DFT results

| Compound | Space group | Functional | Net moment [μB per atom] |
|---|---|---|---|
| CuIBr3 | P-1 | r2SCAN+rVV10 | 0.00 |
| Sr3CaMn3TiO12 | Pma2 | r2SCAN+U | 0.00 |